ωB97X-D3(BJ) gives the gas-phase silylation VCl4 + Si2Cl6 → V(SiCl3)Cl3 + SiCl4 a V-Si distance (new bond, first product) of 2.42 Å, a Mayer bond order (MBO) of the newly formed V–Si bond in the first product of 0.91, a V Hirshfeld charge (first product) of 0.27 e, a length of the newly formed Si–Cl bond in the second product of 2.02 Å, a second-product Mayer bond order for the newly created Si–Cl bond of 1.25 and a Hirshfeld charge on Si in the second product of 0.34 e.